Computed values

Crystal, Case, Functional, Remark, Calculated mean position of the lowest impurity band in the minority spin channel within the gap above E_VBM [eV], Calculated bottom of the lowest in-gap impurity band (minority spin) above the VBM [eV], "Calculated minority-spin lowest impurity band in the gap, top above the valence band maximum [eV]", Lowest in-gap impurity-band occupancy (minority spin) [%], Share on Cd of the lowest minority-spin impurity band in the gap [%], Projection of the lowest minority-spin in-gap impurity band onto the atoms adjacent to Cd [%]
"Cd-substituted cubic BN (F-43m) ([Cd] = 2.7×10²¹ cm⁻³, 3.12% of B sites)", "periodically doped with neutral impurities, r2SCAN cell parameters from before doping, excluding SOC", TASK on r²SCAN geometries, not checked against measurements; the valence band edge is ill-defined, 0.27, 0.06, 0.88, 98, 24, 46